Within r²SCAN, the neutral point defect Ti_Ir in cubic ScTiIrNi [No. 216] (32-atom cell) is found to have a D(E) averaged from about 0.4 eV below to about 0.4 eV above EF of 0.787 states/eV per atom, a spin polarization around the Fermi energy of 4.35 %, a total spin moment per cell of 6.325 μ_B and a maximum spin magnetic moment on a single atom of 1.548 μ_B.
Within r²SCAN, hexagonal Zr6FeSn2 [No. 189] (remark: doubtful: the average over energy may be far from the value at the Fermi level itself, and can even change the other way) is found to have a D(E) averaged from about 0.4 eV below to about 0.4 eV above EF of 0.968 states/eV per atom.